{"formula": "monoclinic Ag7In2Sn", "sg": "Cm, monoclinic", "xc": "GGA-PBEsol", "density of states within about 0.4 eV of the Fermi level [states/eV per atom]": 0.288, "highest zone-centre vibration of the computed cell [cm⁻¹]": 150.9}